- NbLu₂NaO₆ (P2₁/c, no. 14): HSE06 computed E_gap 5.29 eV
- LiTiIrSi (F-43m): r2SCAN formation energy -0.94 eV/atom
- Lu3NiGa2In3 (P-62m), on the lattice of Lu3NiGa2Al3: PBEsol mean density of states in a window of roughly ±0.2 eV centred on EF 0.236 states/eV per atom
- fluorite-type Sn₂Pt, +4.5% shear strain between [110] and [001]: PBEsol mean density of states in a window of roughly ±0.2 eV centred on EF 0.356 states/eV per atom, average electron speed at the Fermi level 8.465 10⁵ m/s, ΔE vs. the undeformed cell 4.299 meV atom⁻¹, σ_shear 1.309 GPa